DFT results

According to optB86b-vdW, Rb2AuCl (space group Cmcm) (remark: doubtful: it includes the strain energy of another functional's geometry) has an E_form of -1.20 eV per atom.

At the RPA@r²SCAN level, VMnGa (space group I4mm) shows an E_form of -0.25 eV per atom.

At the PBEsol level, CaLu2S3 (space group P-3m1) shows an E_form of -2.04 eV per atom.

At the r2SCAN level, Hf4Ta4Se3S (space group I4mm) (remark: doubtful: it includes the strain energy of another functional's geometry) shows an E_form of -0.90 eV per atom.